First-principles data

## Zn3Cd3Se3Te2S (No. 8)
HSE06 results
remark: doubtful: it includes the strain energy of another functional's geometry
energy of mixing from CdZnSeTe and CdZnSeS in the R3m structure: -2.331 meV/atom